Computed values

Formula & Case & Functional & Remark & Quadrupole coupling C_Q of ¹⁷O [MHz] \\
\hline
amorphous indium-gallium oxide (2:1 In:Ga) & O atom (bonded to 3 In and 1 Ga; 2.69 Å from the defect) at an O vacancy holding one H (charge -1; as H on metal; the missing O was bonded to 2 In and 1 Ga; nearest metals Ga at 1.8 Å, In at 2.0 Å, In at 2.4 Å, In at 3.4 Å and In at 3.5 Å) & HSE06 on r²SCAN geometries & such values missed their lab check; a learned potential made the glass; it may ionize in a larger cell; metals trap two of the electrons, and in HSE06 such forms are almost never as stable as charge +1; includes a lasting rearrangement of the glass & 2.32 \\